crystal & system & functional & nearest surface Ru distance from adsorbate F [Å] & d_F–H of the adsorbed species [Å] \\
\hline
O-precovered Ru(0001) (9.8 O per nm²) with adsorbed HF & 1.02 nm² cell & rev-vdW-DF2 & 2.37 & 0.97 \\